Calculated properties

At the PBE level, Pt₂CoHfSi₄ in Pm shows a volume per atom of 14.9 Å^3/atom.